Task: estimate the HSE06 hybrid DFT result for a neutral Sn vacancy (V_{Sn}) (site 4 of 5) in trigonal ordered Sn0.3125Ge0.625Si0.0625 (space group P3m1, trigonal) (48 atoms per supercell, pure elements as reference) (remark: doubtful: it includes the strain energy of another functional's geometry).
Answer: formation energy E_f 2.34 eV

Task: estimate the DFT-LDA result for Si substituting for Sn (Si_{Sn}) (site 2 of 2) in cubic SnF3 (space group Fm-3m, cubic) (1-in-8 replacement) (remark: doubtful: it includes the strain energy of another functional's geometry).
Answer: ΔE_sub 0.88 eV

Task: estimate the WC result for Cu substituting for Ni (Cu_{Ni}) in tetragonal MgNiSi (space group P4/nmm, tetragonal) (1-in-8 replacement) (remark: doubtful: it includes the strain energy of another functional's geometry).
Answer: ΔE_sub 0.80 eV

Task: estimate the HSE06 hybrid DFT result for As substituting for Te (As_{Te}) (site 1 of 2) in monoclinic ordered PbSe0.625Te0.375 (space group C2/m, monoclinic) (1-in-9 replacement).
Answer: ΔE_sub 1.54 eV

Q: What does HSE06 hybrid DFT give for Si substituting for Ga (Si_{Ga}) (4-fold site) in monoclinic ordered Mg0.5Zn0.5Ga2O4 (space group C2/m, monoclinic) (1-in-8 replacement)?
A: The calculated largest spacing between adjacent energy levels near the Fermi level is 3.154 eV and the calculated energy gap between occupied and unoccupied states is 0.000 eV.
In experiments on undoped Mg0.5Zn0.5Ga2O4 (alloy, spinel, Fd-3m), the optical gap is 4.75 eV (single crystal, optical absorption).

Q: What does r2SCAN meta-GGA give for the hexagonal Y3Ag3Si2Ge (10-10) surface (space group P-62m, hexagonal) (12.1 Å thin film)?
A: The average nearest-neighbour interatomic distance is 2.746 Å, the height difference between the highest and lowest nuclei in the film is 11.02 Å and the shortest interatomic distance d_min is 2.646 Å.

Task: estimate the r2SCAN meta-GGA result for the orthorhombic Nb5Co (0 1 0) surface (space group Cmmm, orthorhombic) (13.3 Å thin film).
Answer: surface energy 2.45 J m⁻²

Q: What does r²SCAN+rVV10 give for tetragonal Hf2Pt9Sb (space group P4/mmm, tetragonal)?
A: The density of states within about 0.4 eV of the Fermi energy is 0.377 states/eV per atom.